crystal  case  theory  remark  thermochemical threshold at 0 K [eV]
gas-phase reaction e + HfF3(OH) → OH⁺ + HfF3 + 2e  -  ωB97M-V//ωB97X-D3(BJ)  not checked against measurements  18.78
gas-phase DEA pathway from HfF(OH)2 to the fragment anion OH⁻ and its neutral counterpart HfF(OH)  -  CCSD(T)//ωB97X-D3(BJ)  not checked against measurements  3.58
gas-phase electron-impact dissociative ionization IO + e⁻ → I⁺ + O + 2e⁻  -  B2GP-PLYP-D3(BJ)//ωB97X-D3(BJ)  not checked against measurements  12.30
electron-impact dissociative attachment of N2H4 gas forming N2H3 and H⁻  parent molecule: hydrazine  PBE0-D3(BJ)//ωB97X-D3(BJ)  not checked against measurements  2.69
NFCl⁺ formation from gas-phase NFCl2 (e⁻ + NFCl2 → NFCl⁺ + Cl + 2e⁻)  -  r2SCAN-D4//ωB97X-D3(BJ)  not checked against measurements  12.17
gas-phase DEA pathway from SiH3OO to the fragment anion SiH3⁻ and its neutral counterpart O2  parent molecule: silylperoxyl radical  ωB97M-V//ωB97X-D3(BJ)  not checked against measurements  0.69
H-loss channel forming IrO⁻ in DEA to gaseous Ir(O)H  -  PBE0-D3(BJ)//ωB97X-D3(BJ)  not checked against measurements  1.03
gas-phase electron-impact dissociative ionization CdCl + e⁻ → Cl⁺ + Cd + 2e⁻  -  r2SCAN-D4//ωB97X-D3(BJ)  not checked against measurements  15.15